First-principles data

[r2SCAN+rVV10] otherwise clean Si(001)-2×1, reaction AsH2* → AsH* + H* (decomposition of an adsorbed fragment; the group's H moves to a surface Si atom that is two bonds from its site, and its As atom bonds to a surface Si atom that is two bonds from its site) at the two atoms of one dimer (Si-AsH2 and Si-H), 2.36 nm² cell (remark: a bare dimer is flat rather than buckled in some state): d(H–Si) at the TS (bond formed) = 1.76 Å, d(As–Si) at the TS (bond formed) = 5.40 Å, TS bond length of the As–H bond that is cleaved = 1.86 Å, lower bound on the size of the imaginary frequency along the reaction coordinate at the TS = 954 1/cm
[r2SCAN+rVV10] otherwise pristine Si(001)-2×1 surface except for one C atom located just underneath the site, reaction SiH2* → SiH* + H* (decomposition of an adsorbed fragment; the group's H moves to a surface Si atom that is bonded to its site) bridging neighbouring atoms of two dimers in one row (Si and Si), 2.36 nm² cell: d(H–Si) at the TS (bond formed) = 1.89 Å, TS bond length of the Si–H bond that is cleaved = 1.64 Å, lower bound on the size of the imaginary frequency along the reaction coordinate at the TS = 140 1/cm